{"formula": "monoclinic ZrO2", "case": "(Al_Zr + Y_Zr) complex, charge -1, spin 1/2, about C1 symmetry, nucleus: Zr with 7 O at 2.05 to 2.28 Å, 6.76 Å from the atom with the most spin", "xc": "PBEsol on HSE06 geometries", "remark": "this charge is never the stable one", "quadrupolar coupling constant of ⁹¹Zr [MHz]": -23.4, "site spin magnetisation (Voronoi-cell integration) [electrons]": 0.001}